Simulation summary

| crystal | system | functional | remark | initial-state oxygen 1s core-electron binding energy minus its mean value in the film without defects [eV] | O 1s BE shift (initial state only, same atom, defective minus pristine) [eV] |
|---|---|---|---|---|---|
| low-density amorphous InGaZnO4 (4.75 g/cm³) | O atom (bonded to 2 Ga and 1 Zn; 3.91 Å from the defect) at interstitial H (charge -1; as a hydroxyl; nearest metals Ga at 2.4 Å, Ga at 2.5 Å, Zn at 2.5 Å, Zn at 3.2 Å and In at 3.4 Å) | r2SCAN | not checked against measurements; a learned potential made the glass; metals trap two of the electrons, and in HSE06 such forms are almost never as stable as charge +1; includes a lasting rearrangement of the glass; without the cell's charged background, about 0.2 eV higher per unit of positive charge; with the core hole its sign may differ | 0.85 | 0.21 |